Simulation summary

1. Nb₂ZrSiO₈ (No. 25), in the Nb₂ZrTiO₈ lattice: DFT-PBEsol computed band gap 0.00 eV